DFT results

* amorphous SiO2 with 4.1 OH per nm², reaction O-H* + Hf(NMe2)4 → O-Hf(NMe2)3* + HNMe2 (Hf(NMe2)4 = tetrakis(dimethylamido)hafnium) at a full inhibitor layer of (3-aminopropyl)triethoxysilane (bound by APTES + H* → SiC7H18NO2* + C2H6O; 1.4 per nm²), 1.45 nm² cell, gas at 10 Pa: transition-state theory on HSE06-D3(BJ)//r2SCAN+rVV10 (remark: not checked against measurements; from a constrained structure, not a true saddle; one patch of a glass that a learned potential made; the slab has a lower form; with estimated vibrations) kB T² d ln k/dT for the reaction from the adsorbed state at 250 °C 0.50 eV, log k (base 10, k in s⁻¹) for the surface reaction from the adsorbed state at 250 °C 7.9, lg(k_rev/s⁻¹), T = 250 °C 9.8, log10 of the reaction probability per impingement at T = 250 °C -5.3
* NH2/NH-terminated amorphous Si3N4 (4.3 NH2/nm², 4.3 NH/nm²), reaction N-H* + SiH2(NEt2)2 → N-SiH2(NEt2)* + HNEt2 (SiH2(NEt2)2 = bis(diethylamino)silane), cell footprint 2.33 nm², gas pressure set to 10 Pa: transition-state theory on r2SCAN+rVV10 (remark: this method missed its lab check on sticking probabilities; its edge-sharing tetrahedra may be unusually reactive; one patch of a glass that a learned potential made; the slab has a lower form) kB T² d ln k/dT for the reaction from the adsorbed state at 250 °C 1.27 eV, log10 A (s⁻¹), reaction from the adsorbed state, 250 °C 11.5, log k (base 10, k in s⁻¹) for the surface reaction from the adsorbed state at 250 °C -0.7, lg(k_rev/s⁻¹), T = 250 °C -2.1, log10 of the reaction probability per impingement at T = 250 °C -11.9